Computed values

Compound; Case; Method; Remark; Gibbs free energy change for the reaction at 25 °C [kJ mol⁻¹]
aq. reaction forming Zr(OH)₃(NH₂) plus ZrCl(OH)₃ from HCl plus Zr(OH)₃(NHZr(OH)₃); undissociated species, c = 1 mol/L, pure H2O as implicit solvent only; r2SCAN-D4/SMD//B3LYP-D4; checked against only a few measurements; -117.1
the aqueous reaction CH3C(O)OOH + GeHF2(GeH3) → CH3COOH + GeF2(OH)(GeH3); undissociated molecules at 1 mol/L in pure water, no explicit solvent; DLPNO-CCSD(T)/CBS//B3LYP-D4 plus ωB97M-V/SMD solvation; checked against only a few measurements; -397.7
the aqueous reaction H2O + Si(OH)3(NHSiF3) → SiF3(NH2) + Si(OH)4; undissociated molecules at 1 mol/L in pure water, no explicit solvent; PBE0-D3(BJ)/SMD//B3LYP-D4; checked against only a few measurements; -42.9
aq. reaction forming TiBr(OH)₃ plus Ti(OH)₄ from HBr plus Ti(OH)₃(OTi(OH)₃); undissociated species, c = 1 mol/L, pure H2O as implicit solvent only; r2SCAN-D4/SMD//B3LYP-D4; checked against only a few measurements; -24.5
the aqueous reaction CH3C(O)OOH + [Si(OH)3(SiH2BH3)]⁻ → CH3COOH + [Si(OH)3(OSiH2BH3)]⁻; undissociated molecules at 1 mol/L in pure water, no explicit solvent; PBE0-D3(BJ)/SMD//B3LYP-D4; checked against only a few measurements; -522.7
the aqueous reaction H11N7Si4 (SMILES N[Si]12N[SiH]3N[SiH](N[SiH](N3)N1)N2) + H2O → H13N7OSi4 (SMILES N[SiH]1N[SiH]2N[SiH](N1)N[Si](N)(O)N2); undissociated molecules at 1 mol/L in pure water, no explicit solvent; r2SCAN-D4/SMD//B3LYP-D4; checked against only a few measurements; -91.8
aqueous reaction C6H18O3Si3 (SMILES C[Si]1(C)O[Si](C)(C)O[Si](C)(C)O1) + H2O → Si(OH)(CH3)2(OSi(CH3)2(OSi(OH)(CH3)2)); undissociated species, c = 1 mol/L, pure H2O as implicit solvent only; r2SCAN-D4/SMD//B3LYP-D4; checked against only a few measurements; 14.7
reaction of CH₃C(O)OOH with Si(GeH₃)₂(SiH₃)(SiH₂OH) in water to give CH₃COOH and Si(GeH₃)₂(SiH₃)(OSiH₂OH); undissociated species, c = 1 mol/L, pure H2O as implicit solvent only; DLPNO-CCSD(T)/CBS//B3LYP-D4 plus ωB97M-V/SMD solvation; checked against only a few measurements; -510.6
reaction of HF with SiH₄ in water to give SiH₃F and H₂; undissociated species, c = 1 mol/L, pure H2O as implicit solvent only; LC-ωPBE-D3(BJ)/SMD//B3LYP-D4; "checked against only a few measurements; the continuum hydrates HF too weakly"; -82.3
formation of Si(OH)₄ and YF(OH)₂(H₂O) from HF and Y(OH)₂(OSi(OH)₃)(H₂O) in aqueous solution; undissociated species, c = 1 mol/L, pure H2O as implicit solvent only; LC-ωPBE-D3(BJ)/SMD//B3LYP-D4; "checked against only a few measurements; the continuum hydrates HF too weakly"; -48.2
reaction of Si(CH₃)(OSiH₃)₃ with NH₂OH in water to give Si(CH₃)(ONH₂)(OSiH₃)₂ and SiH₃(OH); undissociated species, c = 1 mol/L, pure H2O as implicit solvent only; DLPNO-CCSD(T)/CBS//B3LYP-D4 plus ωB97M-V/SMD solvation; checked against only a few measurements; 16.9
reaction of H₂O₂ with SiH₂(OH)(GeH₃) in water to give H₂O and SiH₂(OH)(OGeH₃); undissociated species, c = 1 mol/L, pure H2O as implicit solvent only; r2SCAN-D4/SMD//B3LYP-D4; checked against only a few measurements; -451.2
aq. reaction forming Sn(OH)₃(CH₃) plus Sn(OH)₄ from H₂O plus Sn(OH)₂(CH₃)(OSn(OH)₃); undissociated species, c = 1 mol/L, pure H2O as implicit solvent only; PBE0-D3(BJ)/SMD//B3LYP-D4; checked against only a few measurements; -5.4
reaction of Si(OH)₃(NHBH₂) with H₂O in water to give BH₂(NH₂) and Si(OH)₄; undissociated species, c = 1 mol/L, pure H2O as implicit solvent only; LC-ωPBE-D3(BJ)/SMD//B3LYP-D4; checked against only a few measurements; -55.7
reaction of HF with GaCl₂(PH₂)(H₂O) in water to give PH₃ and GaFCl₂(H₂O); undissociated species, c = 1 mol/L, pure H2O as implicit solvent only; r2SCAN-D4/SMD//B3LYP-D4; "checked against only a few measurements; the continuum hydrates HF too weakly"; -46.9
aq. reaction forming HfCl(OH)₃ plus Ti(OH)₄ from HCl plus Ti(OH)₃(OHf(OH)₃); undissociated species, c = 1 mol/L, pure H2O as implicit solvent only; r2SCAN-D4/SMD//B3LYP-D4; checked against only a few measurements; -27.7